Computed values

DFT (r2SCAN) gives Cs2PbCl4 (C2/m) (remark: doubtful) an electron band mass of 0.85 m_e.
AM05 gives Sc2SSe2 (C2/m) a hole effective mass (harmonic mean over directions) of 0.372 m_e.
DFT (PBEsol) predicts that Al2Fe5Cr (#139) (under uniaxial strain of -1.2% in the [001] direction) has a lattice parameter a of 3.956 angstrom, a lattice parameter c of 11.19 angstrom, a ρ_calc of 7.308 g cm⁻³, an average nearest-neighbour interatomic distance of 2.402 angstrom, a shortest Al–X distance (X in the first shell) of 2.460 angstrom and a longest center-to-vertex distance in the Al coordination polyhedron of 2.803 angstrom.
DFT (LDA) predicts that 1T-zirconium ditelluride (under uniaxial strain of -1.6% in the [1-100] direction) has a density of states N(E) averaged over approximately EF ± 0.2 eV of 0.331 states/eV per atom and a Fermi-surface average of vF of 4.604 10⁵ m/s.
HSEsol predicts that Sb4MnSe8 (#166) has a net magnetization of 0.3 Bohr magnetons per atom.
DFT (LDA) gives C15Bi2O15W3 (#2) (under 1 GPa) a theoretical minimum direct band gap of 2.011 eV.
WC gives Ru2Mo (#12) (uniaxial ε_[100] = +3%, ε⊥ = 0) a density of states N(E) averaged over approximately EF ± 0.2 eV of 0.863 states/eV per atom.
DFT (r2SCAN) predicts that Ir5Mo (#65) has an E_form of -0.2 eV/atom.
MACE-MPA-0 (machine-learned potential) gives InAu2 (#12) an atomic volume of 20 Å³/atom.
DFT (PBEsol) predicts that Ga4Al4Cr3 (#8) has an E_form of -0.1 eV/atom.
hybrid DFT (HSE06) predicts that Cd2Zn2STe3 (R3m) (remark: doubtful: it includes the strain energy of another functional's geometry) has an E_form of -0.6 eV/atom.
MS-B86bl predicts that GaInMo2O8 (#44) has a net magnetization of 0.2 Bohr magnetons per atom.